First-principles data

PBEsol predicts that the Li interstitial in β-gallium sesquioxide (q = +1) has a nearest-neighbor Li–Ga distance of 2.31 Å, a spring constant for stretching between lithium and the closest gallium atom of 4.5 eV/Å², a Li–Ga distance to the 2nd nearest Ga atom of 2.39 Å and a Li–Ga stretching force constant for the 2nd nearest Ga atom of 3.8 eV/Å².